Simulation summary

compound; symmetry; case; theory; remark; result
CsZnAlP2; C2/m, no. 12; -; PBEsol; -; average electron effective mass 0.36 m_e
CrSe2; -; sheet; LDA; "not the ground state; without LO-TO splitting"; ω_max(Γ) 282 cm-1
V2CoGa; Immm; -; PBEsol; -; "density of states within about 0.2 eV of the Fermi energy 0.888 states/eV per atom; avg. Fermi velocity vF 2.523 10⁵ m/s"
Pt3Fe3Cu2; Cmmm; -; PBEsol+DMFT; -; "largest local d moment surviving at long times in the paramagnet 2.711 Bohr magnetons; largest instantaneous d-shell magnetic moment 2.882 Bohr magnetons"